{"formula": "C diffusion along the coincidence interface of Ru(0001) with N-terminated WC-type TaN(0001)", "case": "matched at 16:13 surface cells, rotated by 13.9°, TaN strained by 2.2% and 2.2%", "xc": "GGA-PBEsol", "remark": "the same calculation in r2SCAN missed its lab check; an idealized interface", "ΔE_sub of C relative to the most stable C state there [eV]": 0.69, "interstitial carbon energy relative to the most stable carbon state there [eV]": 0.00}
{"formula": "C diffusion along the coincidence interface of Cu(111) with two sheets of 2H-MoS2", "case": "matched at 19:12 surface cells, rotated by 6.6°, MoS2 strained by -0.2% and -0.2%", "xc": "rev-vdW-DF2", "remark": "the same calculation in r2SCAN missed its lab check; an idealized interface", "ΔE_sub of C relative to the most stable C state there [eV]": 0.59, "interstitial carbon energy relative to the most stable carbon state there [eV]": 0.00}